Computed values

With r2SCAN+rVV10, we obtain for the reaction Si-H + H2 → Si-H + H2 of one molecule with one Si-H bond in silicon-rich hydrogenated amorphous silicon nitride (SiN:H) with 13% H (modelled as Si52N56H16) (at one 1.5 Å bond picked for a low transition state, with the attacked Si bonded to 1 H, 1 N and 2 Si, and the leaving H to 1 Si, in the product) (remark: the glass is a bond-switching model; the search may have missed a lower form) a d(Si–H) between the attacked atom and the attacking atom from the molecule of 1.50 angstrom.